Computed values

Calculations on an In atom occupying an Al lattice site in AlCTi2 (P6_3/mmc, No. 194) with optB86b-vdW on r2SCAN geometries (remark: not checked against measurements) yield a dissolution energy of In with elemental bulk In and Al as reference states of 0.16 eV.